First-principles data

With transition-state theory on r2SCAN+rVV10, we obtain for Mo(CO)6 adsorbed on Si0.5Ge0.5(100)-(2×1) slab with one H adsorbed on each atom of the surface dimers (in-plane cell area 1.22 nm²) (remark: not checked against measurements; one random arrangement of the alloy) a log10 of the rate constant of molecular desorption in s⁻¹ (150 °C) of 12.8.
Calculations on (cyclopentadienyl)tris(dimethylamido)hafnium adsorbed on a full inhibitor layer of ethanol (bound by EtOH → C2H5O* + ½ H2; 4.7 per nm²) on pristine Cu(111) (in-plane cell area 1.48 nm²) with transition-state theory on optB88-vdW//r2SCAN+rVV10 (remark: not checked against measurements; with estimated vibrations) yield a log10 of the rate constant of molecular desorption in s⁻¹ (150 °C) of 11.1 and a log10 of the rate constant of molecular desorption in s⁻¹ (250 °C) of 12.6.
Calculations on tricarbonyl(trimethylenemethane)ruthenium adsorbed on a full inhibitor layer of (dimethylamino)trimethylsilane (bound by SiMe3(NMe2) + H* → SiC3H9* + C2H7N; 3.9 per nm²), less one molecule per cell, on OH-terminated amorphous Ta2O5 (4.7 OH nm⁻²) (in-plane cell area 1.27 nm²) with transition-state theory on HSE06-D3(BJ)//r2SCAN+rVV10 (remark: not checked against measurements; one patch of a glass that a learned potential made; the slab has a lower form; with estimated vibrations) yield a log10 of the rate constant of molecular desorption in s⁻¹ (150 °C) of 12.4.
Calculations on SiHCl3 adsorbed on H-terminated Si(110) (one H per top-layer Si atom) (in-plane cell area 1.25 nm²) with transition-state theory on optB88-vdW//r2SCAN+rVV10 (remark: not checked against measurements) yield a log10 of the rate constant of molecular desorption in s⁻¹ (150 °C) of 12.2 and a log10 of the rate constant of molecular desorption in s⁻¹ (250 °C) of 12.9.
Calculations on 3-hexyne adsorbed on AlN(0001) with 75% of the surface Al atoms bearing NH2 and 25% bearing NH3 (in-plane cell area 1.00 nm²) with transition-state theory on rev-vdW-DF2//r2SCAN+rVV10 (remark: not checked against measurements; the polar slab has an unscreened field) yield a log10 of the rate constant of molecular desorption in s⁻¹ (150 °C) of 12.4.
Calculations on (2,4-dimethylpentadienyl)(ethylcyclopentadienyl)ruthenium adsorbed on a full inhibitor layer of 3-hexyne (bound by hexyne → C6H9* + ½ H2; 3.2 per nm²) on pristine Ru(0001) (in-plane cell area 1.57 nm²) with transition-state theory on r2SCAN+rVV10 (remark: not checked against measurements; with estimated vibrations) yield a log10 of the rate constant of molecular desorption in s⁻¹ (150 °C) of 11.7.
With transition-state theory on r2SCAN+rVV10, we obtain for dicarbonyl(methylcyclopentadienyl)(nitrosyl)molybdenum adsorbed on a full inhibitor layer of acetic acid (bound by AcOH → C2H3O2* + ½ H2; 7.4 per nm²) on pristine W(110) (in-plane cell area 1.48 nm²) (remark: not checked against measurements; with estimated vibrations) a log10 of the rate constant of molecular desorption in s⁻¹ (150 °C) of 12.9.
Calculations on tetrakis(dimethylamido)hafnium adsorbed on a full inhibitor layer of bis(dimethylamino)dimethylsilane (bound by SiMe2(NMe2)2 + H* → SiC4H12N* + C2H7N; 0.7 per nm²) on methylated amorphous SiO2 (a model of SiOCH), with 2.8 Si-CH3 and 1.4 OH per nm² (1.45 nm² cell) with transition-state theory on rev-vdW-DF2//r2SCAN+rVV10 (remark: not checked against measurements; one patch of a glass that a learned potential made; the slab may have a lower form; with estimated vibrations) yield a log10 of the rate constant of molecular desorption in s⁻¹ (150 °C) of 11.8.